Computed values

We ran r²SCAN+rVV10 on 3-hexyne adsorbed on bare θ-TaN(0001), ending in Ta (coverage 1.12 per nm², intact) (remark: the surface is metastable, as it has a lower form) and found that its net Bader charge on the adsorbate is -1.56 e and its work function change on adsorption is -1.19 eV.